formula; system; theory; mean distance between bonded gadolinium and oxygen atoms [Å]; mean distance between bonded gadolinium and nitrogen atoms [Å]; shortest non-bonded O...H distance between molecules [Å]; shortest non-bonded C...H distance between molecules [Å]; shortest nonbonded C...C distance between molecules [Å]
solid Gd(bipy)(C6H9O2)3 (C6H9O2 has SMILES CCC(=O)C=C(C)[O-]); molecular crystal, space group P21/c, Z = 4 in the primitive cell, hypothetical structure based on the Er analogue; rev-vdW-DF2; 2.350; 2.588; 2.28; 2.63; 3.25